Computed values

| Crystal | Case | Theory | Remark | Log10 of the uptake rate on Ru(0001) over that on SiOCH (150 °C) | Log10 of the uptake rate on Ru(0001) over that on SiOCH (250 °C) | Log10 of the uptake rate on Ru(0001) over that on SiOCH (350 °C) |
|---|---|---|---|---|---|---|
| pristine Ru(0001) against a methylated amorphous SiO<sub>2</sub> model of SiOCH bearing 2.8 Si-CH<sub>3</sub> and 1.4 OH groups per nm² | initial uptake of dicarbonyl(cyclopentadienyl)(ethyl)ruthenium after the inhibitor (dimethylamino)trimethylsilane (100 Pa; a layer with a one-molecule gap in each cell wherever it stays, which leaves SiOCH with none), precursor at 10 Pa | transition-state theory on optB88-vdW//r2SCAN+rVV10 (no better than guessing on published processes) | r2SCAN+rVV10 missed its lab check on sticking probabilities; first steps on ideal surfaces, not a film's selectivity; one patch of a glass that a learned potential made; the slab may have a lower form; this approach missed its lab check on selectivity; uptake on Ru(0001) may be too high | 11.5 | 9.4 | 8.1 |